Task: estimate the r2SCAN result for Ag1 La12 Ni6 (Im$\bar{3}$).
Answer: bulk modulus 38 GPa

Task: estimate the r2SCAN result for ordered GaSb$_{0.125}$P$_{0.875}$ (F$\bar{4}$3m).
Answer: volume 21.2 Å³ per atom

Q: What does r2SCAN give for TiCo2Al5 (I4/mmm)?
A: The formation energy is -0.47 eV per atom.

Task: estimate the PBEsol result for MnP-type cobalt arsenide.
Answer: shear modulus 90 GPa and Young's modulus 232 GPa

Task: estimate the r2SCAN result for the (111) Au4 Cd2 Sr1 surface (I4/mmm).
Answer: work function 3.72 eV

Task: estimate the HSEsol result for Be1 Te2 Zn1 (P$\bar{4}$m2) (without spin polarization).
Answer: calculated band gap 2.38 eV

Q: What does HSE06, as a correction to r2SCAN+rVV10 give for the (001) Ba2 N5 W2 surface (C2/m)?
A: The ionisation energy by HSE06 is 1.74 eV and the electron affinity by HSE06 at the most stable face is 1.08 eV.

Q: What does r2SCAN+rVV10 give for Nd2InTe (Cmcm) (remark: 4f moments left out)?
A: The net magnetic moment is 0.00 μB per atom.

Q: What does r2SCAN give for Ca1 Li2 O4 Sn1 (I$\bar{4}$2m)?
A: The bulk modulus is 79 GPa.

Q: What does r2SCAN give for Al3 Fe4 Si1 (I4/mmm)?
A: The formation energy is -0.19 eV per atom.

Q: What does r2SCAN give for Cu2 Hf1 Sn1 (P6$_3$/mmc)?
A: The volume is 16.5 Å³ per atom.

Q: What does r2SCAN+rVV10 give for Ca1 F4 Hg1 (P4/mmm)?
A: The density is 6.41 g/cm³, the energy above competing phases is 10 meV/atom and the cohesive energy is 4.03 eV/atom.

Q: What does r2SCAN+rVV10 give for face-centered cubic cadmium?
A: The formation energy is 0.02 eV per atom.
In experiments on Cd (α), the formation enthalpy is -0.14 kcal/mol (298 K, relative to γ-Cd).

Task: estimate the r2SCAN result for Ga7Ta8ReF48 (P1).
Answer: volume 16.0 Å³ per atom

Q: What does r2SCAN+U give for Ca1 Mn1 O4 Sn1 (Pnma)?
A: The net magnetic moment is 0.00 μB per atom.

Task: estimate the r2SCAN+U result for F48 Gd7 V8 Y1 (Fm$\bar{3}$m).
Answer: calculated band gap 1.74 eV